We ran DFT-r2SCAN on Sc2AlF9 (No. 164) (-2.4% biaxial strain in the (0001) plane) and found that its atomic volume is 14.4 Å³/atom.
When PtFe2 (No. 225) is calculated with DFT-r2SCAN, the atomic volume is 16.7 Å³/atom.